Within HSEsol, orthorhombic La₂TiO₅ is found to have a calculated smallest direct gap of 5.34 eV, a calculated band gap including spin-orbit coupling of 5.19 eV, a density of 5.60 g/cm^3 and a decomposition energy (negative if stable) of -23 meV/atom. When La2TiO5 (Pnma) is measured, the density is 5500 kg/m³. The (100) surface of Li2PO2N (Cmc21) was studied in HSE06, as a correction to r²SCAN+rVV10, where its ionisation potential at the HSE06 level equals 6.03 eV and its electron affinity χ of the lowest-energy surface calculated with HSE06 equals -1.63 eV.